DFT results

* SrBiAs (space group Cmcm), (001) surface, 6.5 Å film: optB88-vdW work function 3.89 eV
* tetragonal Ti2NbPd (space group P4/mmm), (110) face, 6.7 Å slab: hybrid DFT (HSE06) work function 4.06 eV
* NiAs-type CoSb (space group P63/mmc), (11-20) surface, 7.6 Å film: hybrid DFT (HSE06) work function 4.97 eV
* SiTe (space group P-3m1), sheet, 2 layers: r2SCAN+rVV10 work function 3.87 eV
* NbSn2S6, Sb substituting for Sn in a sheet, 1 in 8: hybrid DFT (HSE06) (remark: doubtful) work function 6.09 eV
* tetragonal Ag3Te (space group I4/mmm), (100) face, 10.7 Å slab: hybrid DFT (HSE06) work function 4.28 eV
* orthorhombic SrMg5In6 (space group Cmmm), (010) face, 7.1 Å slab: DFT (LDA) work function 3.71 eV
* tetragonal Rh5Pt2 (space group I4/mmm), (100) face, 4.0 Å slab: DFT (r2SCAN) work function 4.60 eV